* Cs2MgCdAs2 (P-4m2, #115): PBEsol+D3(BJ) reciprocal of the direction-averaged inverse hole effective mass 0.476 m₀
* Pb2SnSSe2 (P-3m1): PET-MAD-S 1.6 (machine-learned potential) bulk modulus K 51 GPa